DFT results

alpha-cristobalite SiO₂ (101) surface carrying 4.9 × 10¹⁴ single silanols/cm², band of the symmetric C-H stretch of CH2 bonded to C and Zn (one mode per cell) at the reacting site after the step Hf-O-H* + ZnEt2 → Hf-O-ZnEt* + C2H6 (earlier: HfCl4 binds at O-H and loses Cl as HCl, then H2O replaces the grafted group's Cl with OH, releasing HCl (three times)), computational cell 1.6 nm² in area by rev-vdW-DF2 (remark: not checked against measurements; the product may have lower forms) -> absolute IR intensity A per cell (E-field perpendicular to the surface) 6.3 km/mol
clean Ir(111), band of the Mo-Cl stretch of Cl bonded to Mo (one mode per cell) at the reacting site after the step MoO2Cl2 → MoOCl2* + O*, computational cell 1.0 nm² in area by DFT (PBEsol) (remark: not checked against measurements; the product may have lower forms) -> absolute IR intensity A per cell (E-field perpendicular to the surface) 35 km/mol
clean Rh(111), band of the umbrella of CH3 bonded to C (mixed with the antisymmetric deformation of CH3 bonded to C; one mode per cell) at the reacting site before the step Et* + H* → C2H6 (earlier: C2H6 dissociates at a bond to H), computational cell 1.0 nm² in area by rev-vdW-DF2 (remark: not checked against measurements) -> absolute IR intensity A per cell (E-field perpendicular to the surface) 2.2 km/mol
amorphous InGaZnO₄ surface model (OH coverage = 6.9 nm⁻²), band of the O-H stretch of hydrogen-bonded OH bonded to two Zn (one mode per cell) at the reacting site after the step O-H* + AlMe3 → O-AlMe2* + CH4, computational cell 1.2 nm² in area by DFT (PBEsol) (remark: not checked against measurements; one small patch, and a learned potential made the glass; the product may have lower forms; rough, from few k-points) -> sum of the two in-plane components of the infrared intensity per cell 480 km/mol
β-phase Si₃N₄ (0001) surface with areal densities of 6.0 NH₂/nm² and 6.0 NH/nm², band of the bend of CH bonded to two C and Ru (mixed with the C-C stretch of CH bonded to two C and Ru; the 2nd highest in wavenumber of 4 such; one mode per cell) at the reacting site after the step N-H* + Ru(EtCp)(dmpd) → N-Ru(EtCp)* + Hdmpd (dmpd = 2,4-dimethylpentadienyl), computational cell 1.5 nm² in area by rev-vdW-DF2 (remark: not checked against measurements; the product may have lower forms) -> absolute IR intensity A per cell (E-field perpendicular to the surface) 0.7 km/mol
otherwise H-covered Ge(001)-2×1, with its top layer of Si, band of the scissor of SiH2 bonded to two Ge (one mode per cell) at the reacting site before the step Cl* + H* → HCl(g) (with both atoms from the first of two neighbouring top atoms that aren't dimerised (SiH-Cl and SiH-H); each site atom also has an outer H), computational cell 2.6 nm² in area by r2SCAN+rVV10 (remark: not checked against measurements) -> absolute IR intensity A per cell (E-field perpendicular to the surface) 19 km/mol
OH-terminated α-Al₂O₃(0001) with 15.3 bridging OH nm⁻², band of the bend of OH bonded to two Al (mixed with the Si-O stretch of O bonded to two Al and Si; the 2nd highest in wavenumber of 3 such; one mode per cell) at the reacting site before the step O-SiMe3* + AlMe3 → O-AlMe2* + SiMe4 (earlier: SiMe3(NMe2) binds at O-H and loses NMe2 as HNMe2), computational cell 1.4 nm² in area by rev-vdW-DF2 (remark: not checked against measurements) -> absolute IR intensity A per cell (E-field perpendicular to the surface) 47 km/mol
clean Mo(110), band of the C-H stretch of CH2 bonded to two Mo and N (the lower in wavenumber of 2 such; one mode per cell) at the reacting site after the step NMe2* → MeN=CH2* + H* (earlier: NMe2 is adsorbed alone), computational cell 1.1 nm² in area by r2SCAN+rVV10 (remark: not checked against measurements; the product may have lower forms) -> absolute IR intensity A per cell (E-field perpendicular to the surface) 0.1 km/mol
clean Si₀.₇₅Ge₀.₂₅(001)-2×1, band of the bend of SiH bonded to Ge and two Si (2 modes per cell) at the reacting site after the step SiH2Cl2(g) → SiHCl2* + H* (at the two atoms of one dimer (bare Si and bare Si)), computational cell 2.4 nm² in area by DFT (PBEsol) (remark: not checked against measurements; the product may have lower forms) -> absolute IR intensity A per cell (E-field perpendicular to the surface) 0.7 km/mol
hydroxylated m-HfO₂(1̄11) with 2.3 terminal and 2.3 bridging OH groups per nm², band of the Hf-O stretch of O bonded to three Hf and Si (one mode per cell) at the reacting site after the step O-H* + SiCl4 → O-SiCl3* + HCl, computational cell 1.3 nm² in area by r2SCAN+rVV10 (remark: not checked against measurements; the product may have lower forms; less sure, as it couples to atoms that were held) -> absolute IR intensity A per cell (E-field perpendicular to the surface) 2.0 km/mol
dimerized Si(100)-(2×1) slab with one Si–NH₂ and one Si–H bond per dimer (all Si–NH₂ on the same side of the row), band of the Si-H stretch of SiH bonded to three Si (one mode per cell) at the reacting site before the step N-H* + Hf(NEtMe)4 → N-Hf(NEtMe)3* + HNEtMe, computational cell 1.2 nm² in area by rev-vdW-DF2 (remark: not checked against measurements) -> absolute IR intensity A per cell (E-field perpendicular to the surface) 21 km/mol
adsorbate-free InAs(110), band of the In-Cl stretch of Cl bonded to In (one mode per cell) at the reacting site after the step MoO2Cl2 → MoO2Cl* + Cl*, computational cell 1.6 nm² in area by DFT (PBEsol) (remark: not checked against measurements; the product may have lower forms) -> absolute IR intensity A per cell (E-field perpendicular to the surface) 5.5 km/mol
clean Ru(0001), band of the Ru-F stretch of F bonded to Mo and Ru (mixed with the antisymmetric Mo-F stretch of F bonded to Mo and Ru; 3 modes per cell) at the reacting site after the step MoF6 → MoF5* + F*, computational cell 1.0 nm² in area by r2SCAN+rVV10 (remark: not checked against measurements; the product may have lower forms) -> absolute IR intensity A per cell (E-field perpendicular to the surface) 12 km/mol
bare AlN(10-10), band of the torsion of CH3 bonded to N (mixed with the motion of the slab's own bonds; 5 modes per cell) at the reacting site after the step Hf(NMe2)4 → Hf(NMe2)3* + NMe2*, 0.9 nm² cell by HSE06-D3(BJ) (remark: not checked against measurements; this method's intensities are noisy here, and weak ones by twofold or more; the product may have lower forms; less sure, as it couples to atoms that were held) -> absolute IR intensity A per cell (E-field perpendicular to the surface) 2.6 km/mol
GaN(10-10), with one NH2 on each top Ga and one H on each top N, band of the scissor of NH2 bonded to Ga and Hf (mixed with the scissor of NH2 bonded to Ga; one mode per cell) at the reacting site after the step N-H* + HfCl4 → N-HfCl3* + HCl, 1.0 nm² cell by DFT (PBEsol) (remark: not checked against measurements; the product may have lower forms) -> absolute IR intensity A per cell (E-field perpendicular to the surface) 2.4 km/mol